With DFT-PBEsol, we obtain for Be2Si2AsP3 (Pm) an average distance from P to its 4 nearest neighbors of 2.244 Å and an average distance from As to its 4 nearest neighbors of 2.218 Å.

Calculations on monoclinic Ga6PNAs4 (Cm) with DFT-PBE yield an average distance from P to its 4 nearest neighbors of 2.388 Å and an average distance from N to its 4 nearest neighbors of 2.130 Å.

Calculations on Ca2Be4AsP3 (Cm) with DFT-PBE yield an average distance from P to its 4 nearest neighbors of 2.249 Å and an average distance from As to its 4 nearest neighbors of 2.313 Å.

Calculations on monoclinic ordered AlAs0.75P0.25 (Pm) with DFT-PBE yield an average distance from P to its 4 nearest neighbors of 2.424 Å and an average distance from As to its 4 nearest neighbors of 2.481 Å.

Calculations on triclinic ordered In0.2Ga0.8As0.4P0.6 (P1) with DFT-PBEsol yield an average distance from P to its 4 nearest neighbors of 2.405 Å.

Calculations on orthorhombic Ti2Cu2Rb2P3N (Fmm2) with DFT-PBEsol yield an average distance from P to its 4 nearest neighbors of 2.356 Å.

With DFT-PBE, we obtain for triclinic ordered InGa0.5Al1.5PN2 (P1) an average distance from P to its 4 nearest neighbors of 2.435 Å.

Calculations on In8Ga2PNAs8 (C2) with DFT-PBEsol yield an average distance from P to its 4 nearest neighbors of 2.565 Å and an average distance from N to its 4 nearest neighbors of 2.161 Å.

Calculations on Ga4PNAs2 (Pm) with DFT-PBE yield an average distance from P to its 4 nearest neighbors of 2.390 Å and an average distance from N to its 4 nearest neighbors of 2.136 Å.

With DFT-PBE, we obtain for monoclinic Al2Ga2NAs2P (Pm) an average distance from P to its 4 nearest neighbors of 2.367 Å and an average distance from As to its 4 nearest neighbors of 2.441 Å.

With DFT-PBEsol, we obtain for monoclinic Al4Ga2P3Sb3 (Pm) an average distance from P to its 4 nearest neighbors of 2.427 Å.

With DFT-PBEsol, we obtain for monoclinic ordered In0.5Ga0.5P0.5Sb0.5 (Cm) an average distance from P to its 4 nearest neighbors of 2.520 Å.

Calculations on In4Ga2AsP5 (Cm) with DFT (r2SCAN) yield an average distance from P to its 4 nearest neighbors of 2.498 Å and an average distance from As to its 4 nearest neighbors of 2.553 Å.

Calculations on monoclinic ordered Ga0.875Al0.125Sb0.125P0.25As0.625 (Pm) with DFT-PBEsol yield an average distance from P to its 4 nearest neighbors of 2.401 Å and an average distance from Sb to its 4 nearest neighbors of 2.563 Å.

With DFT-PBEsol, we obtain for monoclinic ordered Au2PbAsP0.5Sb0.5 (Cm) an average distance from P to its 4 nearest neighbors of 2.323 Å and an average distance from As to its 4 nearest neighbors of 2.438 Å.